single Ca impurity in phosphosilicate glass at 1 P : 8 Si, charge +1, mean over cells' lowest sites by DFT-r2SCAN (remark: this method missed its lab check; the glass is a bond-switching model; charge or spin leaves the guest in some cells) -> distance from Ca to its nearest atom 2.25 Å